Simulation summary

Al(CH₃) overlayer on RhAl(110) with both Al and Rh exposed, in-plane cell area 1.01 nm² | rev-vdW-DF2 (remark: not checked against measurements; at best metastable in rev-vdW-DF2; a forced packing, past saturation) | mean formation energy per adsorbate (10.9 per nm², against Al(s), CH4(g) and H2(g)): 0.07 eV | mean formation energy per adsorbate (11.9 per nm², against Al(s), CH4(g) and H2(g)): 0.41 eV